orthorhombic Si1 Ta2 in Ibam, No. 72, substitutional Ge impurity at the Si site, -1% biaxial strain in the (100) plane, 1/8 doping / MACE-MPA-0 (machine-learned potential) / ΔE_sub: 0.9 eV
rhombohedral In1 O3 Sc1 in R3c, No. 161, substitutional Ga impurity at the In site, 1 in every 8 substituted / PBEsol / ΔE_sub: -0.4 eV